Computed values

Calculations on a substitutional palladium impurity in elemental silicon (lowest-energy structure taken separately for each charge) with HSE06 (remark: the spin is unsure) yield a defect relaxation volume in charge state -1 at EF = E_VBM of -2.1 Å³, a V_rel (q = -1, EF = CBM) of 0.8 Å³, a minimum dE_f/dε over defect orientations for biaxial tensile strain in the (001) plane, q = -1, EF at the VBM of -108 meV/%, a (dE_f/dε_∥)_max over orientations, (001) biaxial strain, tension positive, q = -1, EF = E_VBM of 78 meV/%, a dE_f/dε for uniaxial stress ∥ [110] (ε > 0 in tension, q = -1, EF = E_VBM, min. over orientations) of -102 meV/% and a maximum strain derivative of the defect formation energy over orientations, uniaxial tension along [110], charge state -1, Fermi level at the VBM of 37 meV/%.